| Formula | System | Theory | Remark | H passivation (binding) energy vs. interstitial H at 8.6 Å depth in Si0.5Ge0.5, E_F − E_VBM = 0 in Si0.5Ge0.5, positive if bound [eV] | E_b (positive = bound) vs. H_i at 8.6 Å depth in Si0.5Ge0.5, E_F = (E_V + E_C)/2 of Si0.5Ge0.5 [eV] |
|---|---|---|---|---|---|
| regular Si–Si bond with a single additional H atom, near the SiO2/unstrained Si0.5Ge0.5(001) interface | 0.7 Å into the Si0.5Ge0.5 from interface 2 | DFT-r2SCAN | one site in one model; not checked against measurements | 0.56 | 0.33 |